DFT results

| Compound | Case | Theory | Remark | Molecular adsorption energy, E(surface + molecule) − E(surface) − E(molecule) [eV] |
|---|---|---|---|---|
| methylated amorphous SiO2 with 2.8 Si-CH3/nm² and 1.4 OH/nm² (model of SiOCH) | MoO2Cl2 adsorbed on a full inhibitor layer of acetic acid (bound by AcOH + OH* → C2H3O2* + H2O; 0.7 per nm²), in-plane cell area 1.45 nm² | r2SCAN+rVV10 | not checked against measurements; one patch of a glass that a learned potential made; the slab may have a lower form | -0.57 |